## cubic intermetallic Sc₄PtAu₃ (Im3̄m), gap: HSE06, wavelength: 248, period: 100, width: 30, height: 150
Meep, on r²SCAN results
extinction ratio of the wire-grid polariser at a wavelength of 248 nm: 38.2 dB
wire grid polarizer transmission (248 nm): 43 %

## rhombohedral copper cobalt aluminum oxide (Cu₅Co₄AlO₁₀) (R3̄m)
Meep, on r²SCAN+U with the gap of HSE06 results
extinction ratio of the wire-grid polariser at a wavelength of 248 nm: 57.3 dB
wire grid polarizer transmission (248 nm): 40 %

## monoclinic Cu₂Se₃Si (Cc)
Meep, on r²SCAN with the gap of HSE06 results
extinction ratio of the wire-grid polariser at a wavelength of 248 nm: 34.6 dB
wire grid polarizer transmission (248 nm): 44 %

## W3B2C (Cmcm)
Meep, on r²SCAN+D4 results
extinction ratio of the wire-grid polariser at a wavelength of 248 nm: 35.6 dB
wire grid polarizer transmission (248 nm): 46 %

## B-O₅V₂
Meep, on r²SCAN+U with the gap of HSE06 results
extinction ratio of the wire-grid polariser at a wavelength of 248 nm: 43.4 dB
wire grid polarizer transmission (248 nm): 41 %

## Li14Mg4Cd2ZnSi7Te28 (Cm)
Meep, on r²SCAN with the gap of HSE06 results
extinction ratio of the wire-grid polariser at a wavelength of 248 nm: 46.8 dB
wire grid polarizer transmission (248 nm): 42 %

## monoclinic lead zirconium oxide (Pb₆ZrO₈) (P2₁/c)
Meep, on r²SCAN with the gap of HSE06 results
extinction ratio of the wire-grid polariser at a wavelength of 248 nm: 53.5 dB
wire grid polarizer transmission (248 nm): 42 %

## tetragonal CN₂Sc₂Ti (I4/mmm)
Meep, on r²SCAN results
extinction ratio of the wire-grid polariser at a wavelength of 248 nm: 39.4 dB
wire grid polarizer transmission (248 nm): 43 %